DFT results

## 4H-silicon carbide (P6₃mc), arsenic substituting for silicon paired with fluorine substituting for carbon, 4H polytype, charge +1, spin 1/2, on the hexagonal site of Si and the quasi-cubic site of C, about C1 symmetry, nucleus: F with 2 Si at 1.77 Å, part of the defect, 2.59 Å from the atom with the most spin
hybrid DFT (HSE06) results
remark: in a test radical the isotropic part was over 25% off the all-electron value
Fermi contact hyperfine constant for ¹⁹F: 397 MHz
¹⁹F dipolar hyperfine coupling T (A∥ = A_iso + 2T): 38.3 MHz

## tetragonal zirconium silicate (I4₁/amd), fluorine substituting for oxygen paired with phosphorus substituting for silicon, charge -1, spin 1/2, about C1 symmetry, nucleus: F with 2 Zr at 2.10 to 2.18 Å, 3 O at 2.32 to 2.40 Å and 1 P at 2.40 Å, part of the defect, 2.18 Å from the atom with the most spin
PBEsol on HSE06 geometries results
remark: this charge is never the stable one; in a test radical the isotropic part was over 25% off the all-electron value
Fermi contact hyperfine constant for ¹⁹F: 12.1 MHz
¹⁹F dipolar hyperfine coupling T (A∥ = A_iso + 2T): 30.1 MHz

## α-gallium nitride, calcium substituting for gallium paired with fluorine at an interstitial site, charge -1, spin 1/2, about C1 symmetry, nucleus: F with 3 Ga at 2.00 to 2.19 Å, 1 Ca at 2.19 Å and 1 N at 2.25 Å, part of the defect, 2.25 Å from the atom with the most spin
hybrid DFT (HSE06) results
remark: in a test radical the isotropic part was over 25% off the all-electron value
Fermi contact hyperfine constant for ¹⁹F: 79.3 MHz
¹⁹F dipolar hyperfine coupling T (A∥ = A_iso + 2T): 75.7 MHz